compound; space group; method; result; lab value
La2MoO5; I4/m; PBE; E_form -2.89 eV atom⁻¹; -
Eu2OsH6; Fm-3m, No. 225; r2SCAN+U, with Eu²⁺ and U = 5 eV; "r2SCAN+U energy of the lowest unoccupied 4f state 10.7 eV; r2SCAN+U energy of the highest occupied 4f state 0.4 eV"; -
V3F8; P2/m, No. 10; r2SCAN+rVV10; volume 12.3 Å^3/atom; -
chalcopyrite LiInSe2; -; PBE; "density ρ 4.29 g/cm^3; cohesive energy 3.17 eV atom⁻¹"; LiInSe2 (orthorhombic, Pna21): density = 4.47 g/cm³
NiCr(BO3)2; R-3, No. 148; r2SCAN+U; bulk modulus K 184 GPa; -
VSbO4; P1, No. 1; r2SCAN+rVV10; computed VBM–CBM gap 0.74 eV; -
TlAl3Te5; P21, No. 4; r2SCAN; E_form -0.53 eV atom⁻¹; -
CuTi3S6; R-3, No. 148; r2SCAN; "density ρ 3.75 g/cm^3; formation energy with respect to competing phases 32 meV/atom; cohesive energy 4.94 eV atom⁻¹; DOS(EF) 0.39 per eV per atom"; -
Li8B2N4(CN2); C2/m, No. 12; r2SCAN+rVV10; computed VBM–CBM gap 3.92 eV; -
Li2CuPO4; I-42m; r2SCANh; "computed smallest valence-to-conduction band separation at the same k-point 3.22 eV; density ρ 3.60 g/cm^3; formation energy with respect to competing phases 52 meV/atom"; -
Mg2Si; P31m, No. 157; PBE; "density ρ 2.25 g/cm^3; cohesive energy 2.52 eV atom⁻¹; DOS(EF) 0.32 per eV per atom"; Mg2Si (Fm-3m): density = 1.94 g/cm³ (300 K)
Sc2Pt5In4; P3m1, No. 156; PBEsol, Reuss's bound at 300 K; PBEsol Reuss bulk modulus KR at 300 K 132 GPa; -
KAg3ZnS3; P-6c2, No. 188; HSE06; computed smallest valence-to-conduction band separation at the same k-point 1.72 eV; -
SrMnP; P4/nmm, No. 129; r2SCAN+rVV10; E_form -0.90 eV atom⁻¹; -
CrAsS; P213, No. 198; r2SCAN+rVV10; "density ρ 5.07 g/cm^3; formation energy with respect to competing phases 64 meV/atom; cohesive energy 3.92 eV atom⁻¹"; -
Eu2Ni3Al; P63/mmc, No. 194; the learned potential PET-OMATPES, at its own relaxed structure and not DFT's; "equilibrium volume predicted by a machine-learned interatomic potential 16.93 Å^3/atom; MLIP formation energy of the MLIP-relaxed structure -0.274 eV atom⁻¹; E_hull (ML potential only, no DFT relaxation) 43 meV/atom"; -
Co2As2O7; Cm; a test of r2SCAN+U's magnetic order (no splitting calculated); average altermagnetic splitting ⟨ΔE⟩ from HSE06 0.000 eV; -
PtScN; P4/nmm, No. 129; r2SCAN; E_form -1.25 eV atom⁻¹; -
ZrVO3(PO4); R3; r2SCAN+U; volume 17.5 Å^3/atom; -
Mn2Au5; C2/m, No. 12; PBE; "maximum magnetic moment on an individual atom 4.02 μ_B; μ0M 0.00 T; magnitude of the spin polarization at the Fermi level 0.0 %; E(lowest non-FM order) − E(FM) -33 meV per magnetic atom"; -
Lu3ScO6; R-3; r2SCAN; volume 13.4 Å^3/atom; -
LaRuPH; P4/nmm; r2SCAN; computed VBM–CBM gap 0.00 eV; -
K2MnVCl6; P21/c, No. 14; PBE; volume 24.5 Å^3/atom; -
Ni2Mn3O8; P63mc, No. 186; r2SCAN+U; volume 10.1 Å^3/atom; -